Simulation summary

ordered Al1.5Ga0.5O3 (R32, #155) was studied in GGA-PBEsol, where its energy difference ΔE with respect to the R3 ordered configuration equals 6.807 meV/atom.

Within SCAN, In3ScO6 (R-3, #148) (R-3 ordered phase, 12% dissimilar pairs) (remark: doubtful: it includes the strain energy of another functional's geometry) is found to have an energy difference ΔE with respect to the R3 ordered configuration of -6.185 meV/atom.

Within SevenNet-l3i5 (machine-learned potential), InGa3O6 (R-3) (R-3 order with 50% unlike pairs) is found to have an energy difference ΔE with respect to the R3 ordered configuration of 7.911 meV/atom.